compound	symmetry	case	experiment	theory	remark	result
Ga$_6$Se$_5$S	Cm, no. 8	2D form, N = 2 layers	-	rVV10	doubtful	CBM depth below vacuum 4.58 eV
Zn2In2O5	R3m	-	-	N12	-	electron effective mass 0.19 m_0
CrMo	Fd$\bar{3}$m, no. 227	-	-	r2SCAN meta-GGA	-	formation energy from the elements 0.25 eV per atom
Hg$_2$SiS$_4$	I$\bar{4}$2m, no. 121	-	-	HSE06 hybrid DFT	-	average volume per atom 25.0 Å³ per atom
GaTa$_5$Si$_2$	Fmmm, no. 69	Sn$_\text{Ga}$ center, 1-in-4 replacement	-	N12	doubtful: it includes the strain energy of another functional's geometry	energy of substitution 0.83 eV
Sn$_3$Ge$_3$STe$_5$	P1, no. 1	neutral V$_\text{Sn}$ center (next to 6 Te), 24-atom cell, μ$_i$ = μ$_i$(pure element)	-	HSE06 hybrid DFT	doubtful: it includes the strain energy of another functional's geometry	formation enthalpy 0.36 eV
Ca3N2	R-3c	-	Ca3N2 (α, anti-bixbyite, Ia-3): band gap 1.55 eV	DD-RSH-CAM	-	calculated maximum gap around the Fermi energy 2.009 eV; calculated E$_{gap}$ (HOMO-LUMO) 2.009 eV
AlGaS$_3$	Cmc2$_1$, no. 36	2D form, 1-layer	-	HSEsol	-	ionisation energy 7.44 eV
La4BiAs2Se	P2/m	-	-	r2SCAN meta-GGA	-	a-axis lattice constant 7.686 Å; lattice parameter b 4.444 Å; unit cell dimension c 7.745 Å
SnGeSe3	P21/c	-	-	r2SCAN+rVV10	-	hole effective mass (harmonic mean over directions) 0.836 m_0
CuAcF$_6$ (11$\bar{2}$0) surface	R$\bar{3}$m, no. 166	7.1 Å thick layer	-	HSE06 hybrid DFT	-	surface energy per unit area 0.30 J/m²
CrCoAs$_2$ (100) surface	Pmn2$_1$, no. 31	10.4 Å thick layer	-	HSE06 hybrid DFT	-	mean density of states in a window of roughly ±0.2 eV centred on E$_F$ 0.294 states/eV per atom; spin polarization around the Fermi energy 22.96 %; largest on-site spin moment 3.420 Bohr magnetons